{"formula": "SiH2N(C(CH3)(NCH3))(CH3)* → SiHN(C(CH3)(NCH3))(CH3)* + H* on Si-terminated RhSi(011) (MnP-type, b < a < c)", "xc": "r²SCAN+rVV10//rev-vdW-DF2", "remark": "the same calculation in rev-vdW-DF2 missed its lab check", "Ea from the adsorbed reactant [eV]": 0.35}
{"formula": "intermediate of the gas-phase silylation Pt(CH3)2(cod) + SiH4 → Pt(SiH3)(CH3)(cod) + CH4", "case": "singlet, whose only reacting bonds are the old Pt-C and the new Pt-Si; cod: 1,5-cyclooctadiene", "xc": "PW6B95-D3(BJ)//ωB97X-D3(BJ)", "remark": "not checked against measurements", "relative enthalpy at 298 K (vs. separated reactants) [kJ mol⁻¹]": 17.8}
{"formula": "baddeleyite-type HfO2", "case": "(N_i–N_i) defect complex, charge +2, on the O site with 3 Hf at 2.04 to 2.14 Å, atom: Hf with 7 O at 2.00 to 2.24 Å and 2 N at 2.74 to 2.82 Å, 2.7 Å from the defect", "xc": "r2SCAN", "ground-state Bader charge of Hf [e]": 2.59, "defect-induced change in the Bader charge on hafnium [e]": -0.06}
{"formula": "the aqueous equilibrium [Ge(OH)5]⁻ + HF ⇌ [GeF(OH)4]⁻ + H2O", "xc": "r²SCAN-D4/SMD//B3LYP-D4 with 12 explicit outer waters", "remark": "not checked against measurements, and ωB97M-V/SMD's mean absolute error on binding constants is 1.8 log units", "logarithmic equilibrium constant log K at 25 °C": 4.1}
{"formula": "perovskite superlattice with SrTiO3 and SrSnO3 layered parallel to the (111) plane", "case": "cation planes per layer: 3/1, cell: stress-free, space group: C2/m, axes: pseudocubic a ≤ b ≤ c, T: 0 K, single domain, constant strain", "xc": "r²SCAN+rVV10 with PBEsol's Born charges and ε∞", "remark": "this method missed its lab check; omits the quantum motion that keeps real SrTiO3 non-polar", "minimum principal static relative permittivity": 57.9, "middle eigenvalue of the static dielectric tensor": 113, "static relative permittivity εr (maximum principal value)": 160}
{"formula": "wurtzite GaN with 4.17% Zn and 4.17% Ge on the cation sublattice", "case": "zero external stress, random alloy modelled by one Ga44Zn2Ge2N48 SQS", "xc": "r²SCAN+rVV10", "remark": "not checked against measurements", "lattice parameter a [Å]": 3.177, "cell length c [Å]": 5.177}
{"formula": "α-cristobalite SiO2(101) with 4.9 single silanols per nm²", "case": "reaction O-HfCl3* + H2O + H2O → O-HfCl2(OH)* + HCl + H2O (co-reactant's ligand exchange; following O-H* + HfCl4 → O-HfCl3* + HCl; the grafted Hf is bonded to one O and one OH of the surface), 1.63 nm² cell", "xc": "ωB97M-V//r²SCAN+rVV10", "remark": "r2SCAN+rVV10 missed its lab check on barriers; a lower path may exist; the saddle may be that of another motion", "transition-state energy relative to the adsorbed state [eV]": 1.51, "TS energy vs. separated reactants [eV]": -0.31, "reverse activation barrier measured from the adsorbed final state [eV]": 0.12, "effective energy barrier including the desorption step (largest climb from any state to any later state) [eV]": 2.06}
{"formula": "the gas-phase dissociative electron attachment e⁻ + Rh(SiH3)(CO)4 → Rh(SiH3)(CO)3⁻ + CO", "xc": "ωB97M-V//ωB97X-D3(BJ)", "remark": "not checked against measurements", "thermochemical onset at 0 K [eV]": -0.81}
{"formula": "hydroxyl-covered (0001) face of alpha-Al2O3 with 15.3 bridged OH groups/nm²", "case": "band of the O-H stretch of hydrogen-bonded OH bonded to two Al (the higher in wavenumber of 2 such; one mode per cell) at the reacting site after the step O-H* + Hf(MeCp)2Me(OMe) → O-Hf(MeCp)2(OMe)* + CH4, computational cell 1.4 nm² in area", "xc": "r²SCAN+rVV10", "remark": "such values missed their lab check in r2SCAN+rVV10; the product may have lower forms; rough for a hydrogen-bonded group", "anharmonic wavenumber estimated from a Morse potential [cm^-1]": 3491}
{"formula": "Al2O3 on (001) germanium", "case": "Ge atom (bonded to 1 O at 1.75 Å and 3 Ge at 2.44 to 2.48 Å; 0.7 Å into the Ge from the interface) in a stack", "xc": "HSE06 ΔSCF", "remark": "atoms' shifts narrowly missed their lab check; one small model of the interface", "Ge 2p core-level shift with respect to the mean binding energy in the germanium interior [eV]": 0.21}
{"formula": "indium zinc oxide (amorphous, 1 In per 2 Zn)", "case": "O atom (neighbours Zn at 1.90 Å (which has 4 O), In at 2.06 Å (5 O), In at 2.10 Å (5 O); H at 2.24 Å; 2.24 Å from the defect) at interstitial H (charge 0; as H on metal; nearest metals Zn at 2.2 Å, In at 2.5 Å, In at 2.6 Å, In at 2.9 Å and Zn at 3.0 Å)", "xc": "r2SCAN", "remark": "a learned potential made the glass; the structure isn't a minimum in HSE06; this form is never the stable one in HSE06", "Fermi contact coupling A_iso of ¹⁷O [MHz]": -58.3, "¹⁷O hyperfine coupling Axx (smallest-magnitude principal value) [MHz]": -43.6, "intermediate-magnitude ¹⁷O A-tensor principal component [MHz]": -44.5, "principal value of A(¹⁷O) with the largest magnitude [MHz]": -86.7}
{"formula": "the gas-phase dissociation HCO → CO + H", "xc": "ωB97M-V//ωB97X-D3(BJ)", "remark": "not checked against measurements", "bond dissociation energy at 0 K [eV]": 0.62}
{"formula": "Si0.5Ge0.5(100), with OH on each dimer's Si and H on its Ge, on alternate sides of the row", "case": "etch step (*Ge)2(*GeH)Si(OH) + HF(g) + HF(g) → (*Ge)2(*GeH)SiF + HF(g) + H2O(g) (HF replacing OH, with a second HF as the proton's relay), at the Si that starts bonded to O at 1.66, Ge at 2.39, Ge at 2.39 and Ge at 2.46 Å, whose 1.66 Å bond breaks, 1.22 nm² cell", "xc": "r²SCAN+rVV10", "remark": "this method missed its lab check on barriers; one random arrangement of the alloy", "intrinsic activation barrier (referenced to the adsorbed reactants) [eV]": 0.78, "ETS (relative to separated reactants) [eV]": -0.43, "E(TS) − E(adsorbed products) [eV]": 0.90, "overall Ea (max. rise from any state to a later one, incl. desorption) [eV]": 0.95}
{"formula": "a-TiO2 with an OH site density of 4.1 sites/nm²", "case": "reaction Ru(tmm)(CO)3 → Ru(tmm)(CO)2* + CO (Ru(tmm)(CO)3 = tricarbonyl(trimethylenemethane)ruthenium) at a full inhibitor layer of bis(dimethylamino)dimethylsilane (bound by SiMe2(NMe2)2 + H* → SiC4H12N* + C2H7N; 2.0 per nm²), less one molecule per cell,, 1.46 nm² slab cell, gas phase at 10 Pa", "xc": "transition-state theory on ωB97M-V//r²SCAN+rVV10", "remark": "not checked against measurements; one patch of a glass that a learned potential made; with estimated vibrations", "lg(k/s⁻¹) for the reaction starting from the adsorbed state, 250 °C": -3.1}
{"formula": "reaction NiCp(NO)* → Ni(NO)* + (Cp)* on Si-terminated NiSi2(111)", "xc": "rev-vdW-DF2", "remark": "this method puts whole depositions too far uphill", "energy of reaction with all species adsorbed separately [eV]": 0.02}
{"formula": "Sn4 cluster adsorbed on the bare TiN(111) surface with Ti termination", "case": "most stable configuration found, no reaction with the surface", "xc": "PBEsol", "remark": "the same calculation in r2SCAN+rVV10 missed its lab check; includes a change of the slab's own moment; the slab's magnetism may be an artefact", "Eb/n relative to isolated adatoms (positive = attractive) [eV]": 0.24, "E_2 + E_2 − EN (adsorbed clusters, N the total number of atoms) [eV]": 0.24}
{"formula": "decomposition of surface-bound HCOOH to surface-bound CHOH and O on Ir(111) with 11.6 coadsorbed F atoms per nm²", "case": "slab area 1.03 × 10⁻¹⁴ cm² per cell", "xc": "RPBE//rev-vdW-DF2", "remark": "any barrier to entering the layer is left out", "transition-state energy referenced to the vapor-phase reactant [eV]": 1.25}
{"formula": "Nb2N", "sg": "P-31m", "case": "H migration by the interstitial mechanism, no tunneling, in the fastest direction, within the (001) plane, under 1 bar of H2, as if the solution stayed dilute and no compound formed", "xc": "RPBE + harmonic transition-state theory on rescaled r²SCAN geometries and vibrations", "remark": "not checked against measurements; reaching this path from the most stable site may cost more", "log10 permeability in atoms/(m·s) at 100 °C": 9.8, "log10 permeability in atoms/(m·s) at 400 °C": 13.8, "log10 permeability in atoms/(m·s) at 800 °C": 15.6}
{"formula": "Ni_3 cluster on the clean AlN(10-10) surface", "case": "most stable three-dimensional or standing geometry", "xc": "r²SCAN+rVV10", "remark": "the heaped form may be barely stable, or a saddle", "shortest Ni-Ni distance in the cluster [Å]": 2.22, "shortest interatomic distance to N in the surface [Å]": 1.88, "overall charge state of the cluster from Bader charge analysis [e]": -0.28, "total Hirshfeld spin moment of the cluster [Bohr magnetons]": 2.1, "cluster adhesion energy referenced to the unrelaxed gas-phase cluster in its supported shape (positive means bound) [eV]": 5.22}
{"formula": "Cu2O(100) with 5.6 bridging OH per 100 Å² (model for the native oxide on copper)", "case": "reaction O-H* + Ru(tmm)(CO)3 → O-Ru(CO)3(tmm·H)* (Ru(tmm)(CO)3 = tricarbonyl(trimethylenemethane)ruthenium) at a full inhibitor layer of acetylacetone (enol) (bound by Hacac + OH* → C5H7O2* + H2O; 2.8 per nm²), 1.43 nm² slab cell, gas phase at 10 Pa", "xc": "transition-state theory on optB88-vdW//r²SCAN+rVV10", "remark": "not checked against measurements; a higher saddle may lie on the way; from a constrained structure, not a true saddle; the product can fall back, so it assumes a further step that takes 1 s; the true top may be higher; with estimated vibrations", "log10 of the site-normalised net rate (s⁻¹) at 150 °C, parallel reactions not considered": -35.1, "log10 of the site-normalised net rate (s⁻¹) at 250 °C, parallel reactions not considered": -31.1, "log10 of the site-normalised net rate (s⁻¹) at 350 °C, parallel reactions not considered": -28.3}
{"formula": "Pt(MeCp)(CH3)3 adsorbed on Si-terminated PtSi(011) (axes b < a < c) precovered with 3.8 N(CH3)2 per nm²", "case": "1.58 nm² cell", "xc": "RPBE//rev-vdW-DF2", "remark": "the same calculation in rev-vdW-DF2 missed its lab check on clean surfaces; it binds differently on the clean surface", "adsorption energy penalty vs. the clean surface (positive = weaker binding) [eV]": 0.28}
{"formula": "gas-phase addition of NH3 to Nb((CH3)3CN)(N(CH3)2)3 to give Nb((CH3)3CNH)(N(CH3)2)3(NH2) (with NH3 as the second reactant)", "xc": "r²SCAN-D4//ωB97X-D3(BJ)", "remark": "not checked against measurements", "activation enthalpy ΔH‡ at 298 K for the singlet pathway from isolated reactants [kJ mol⁻¹]": 58.2}
{"formula": "β-Si3N4(0001) (NH2: 6.0 nm⁻², NH: 6.0 nm⁻²)", "case": "band of the rock of NH2 bonded to Si (one mode per cell) at the reacting site after the step N-HfCl3* + NH3 → N-HfCl2(NH2)* + HCl (earlier: HfCl4 binds at N-H and loses Cl as HCl), computational cell 1.5 nm² in area", "xc": "PBEsol", "remark": "not checked against measurements; the product may have lower forms; less sure, as it couples to atoms that were held; rough, from few k-points", "in-plane infrared intensity Ix + Iy per cell [km/mol]": 19}
{"formula": "pseudomorphic In0.5Ga0.5P on GaAs(001)", "case": "In atom (bonded to 4 P at 2.53 Å; 2.1 Å into the In0.5Ga0.5P from the interface) in a stack", "xc": "HSE06 ΔSCF", "remark": "atoms' shifts narrowly missed their lab check; one small model of the interface; the alloy is an ordered stand-in", "ΔBE(In 3d) vs. the In0.5Ga0.5P interior mean [eV]": -0.01}